{"formula": "W adatom on Cu(100)", "xc": "r²SCAN+rVV10", "remark": "functionals disagree on its spin", "distance to the nearest Cu atom (at its lowest site) [Å]": 2.50, "height above the clean surface's outermost atom (at its lowest site) [Å]": 1.74, "Bader charge (at its lowest site) [e]": 0.25, "magnitude of its Hirshfeld spin moment (at its lowest site) [μB]": 3.30}
{"formula": "a single Cu adatom on two layers of pseudomorphic Cu on Ru(0001)", "xc": "r²SCAN+rVV10", "remark": "the added element's arrangement is assumed", "distance to the nearest Cu atom (at the easiest hop's saddle) [Å]": 2.30, "height above the clean surface's outermost atom (at the easiest hop's saddle) [Å]": 1.63, "Bader charge (at the easiest hop's saddle) [e]": -0.04, "magnitude of its Hirshfeld spin moment (at the easiest hop's saddle) [μB]": 0.00}